- AlSrZn in Pnma, (101) slab: r2SCAN workfunction 2.29 eV
- CHf₄N in I4₁md, (110) slab: r2SCAN workfunction 4.42 eV
- Ir₃Y₅ in P4/ncc, (101) slab: r2SCAN workfunction 3.05 eV
- Cr₂W in I4/mmm, (116) slab, spin-unpolarized: r2SCAN workfunction 4.24 eV
- Al₇La₃Pd₄ in C2/m, (112) slab: r2SCAN+rVV10 workfunction 3.71 eV
- Ge₄HfTi in Amm2, (100) slab: r2SCAN workfunction 4.49 eV
- PdRuZr₄ in P4/mmm, (001) slab: r2SCAN workfunction 4.20 eV
- Zr2Sb in I4/mmm, (001) surface: r2SCAN workfunction 3.26 eV
- ErPt2Si2 in P4/nmm, (101) surface: r2SCAN workfunction 3.53 eV
- O₂Sc₂Sn in I4/mmm, (101) slab: r2SCAN workfunction 3.43 eV
- hafnium tin carbide MAX phase in P6₃/mmc, (10-10) slab: r2SCAN workfunction 3.75 eV
- Zr3Ru4In in R-3m, (0001) surface: r2SCAN workfunction 4.31 eV
- La₃Si in P4₂/n, (101) slab: PBEsol workfunction 2.90 eV
- B₃Mo₂NiW in Cmcm, (113) slab, spin-unpolarized: r2SCAN workfunction 4.93 eV
- N₄O₂Ti₉ in P-3c1, (10-13) slab: r2SCAN workfunction 3.19 eV
- α-tungsten monoboride in I4₁/amd, (105) slab: PBEsol workfunction 5.05 eV
- A15 niobium, (100) slab: r2SCAN workfunction 3.87 eV [measured: Nb (bcc, Im-3m): work function = 3.95 eV (single crystal, (100) face, thermionic emission)]
- CaHg₂ in P6/mmm, (10-11) slab: r2SCAN+rVV10 workfunction 3.38 eV
- HfMo₅Ta₄ in P4/mmm, (111) slab: r2SCAN workfunction 4.39 eV
- B₂RuY in Pnma, (101) slab: r2SCAN workfunction 2.43 eV
- Mo₂Nb₃Ru in P4/mmm, (103) slab: r2SCAN workfunction 4.49 eV
- Nb₃Pd in Cmmm, (010) slab: r2SCAN workfunction 4.35 eV
- Ni₂Si₂Th in I4/mmm, (103) slab, spin-unpolarized: r2SCAN workfunction 3.93 eV
- CN₃Zr₄ in R-3m, (01-18) slab: r2SCAN+rVV10 workfunction 2.46 eV
- HgSnBi2 in Pmmn, (001) surface: r2SCAN+rVV10 workfunction 4.32 eV
- LaNi in Cmcm, (010) slab, spin-unpolarized: r2SCAN+rVV10 workfunction 2.45 eV
- Au₂CuSr₃ in Pnma, (101) slab: r2SCAN+rVV10 workfunction 2.69 eV
- AlAu₄Cu₅ in P4/m, (111) slab: r2SCAN workfunction 4.65 eV
- FeRh₂Sn in I4/mmm, (112) slab: r2SCAN workfunction 4.61 eV
- orthorhombic dinickel silicide, (013) slab, spin-unpolarized: r2SCAN workfunction 5.10 eV [measured: Ni2Si (Pnma): work function = 4.94 eV]
- AsCuTe in Pnma, (100) slab: PBEsol workfunction 4.38 eV
- Au2Ge in Pbcn, (001) surface: r2SCAN workfunction 4.74 eV